{"formula": "slab model of the monoclinic Hf0.5Zr0.5O2 (011) surface (P21/c, free-standing, 8 cation layers)", "case": "Hf/Zr on alternate atomic planes, both surfaces substituted, each with 1 × (3 O → 2 N) per 38 Å² cell", "xc": "r2SCAN+rVV10", "remark": "not checked against measurements", "mean bond length of N bound to 4 cations (inside the film) [Å]": 2.12, "mean Bader charge of N bound to 4 cations (inside the film) [e]": -1.63}